When hexagonal WNi$_{7}$ [P$\bar{6}$m2] is calculated with HSE (remark: doubtful: the average over energy may be far from the value at the Fermi level itself, and can even change the other way), the density of states N(E) averaged over approximately E$_{F}$ ± 0.4 eV is 0.567 states/eV per atom.
We ran r²SCAN on monoclinic FrAgSnCl$_{2}$F$_{4}$ [C2] and found that its Debye temperature (elastic) is 130.3 K.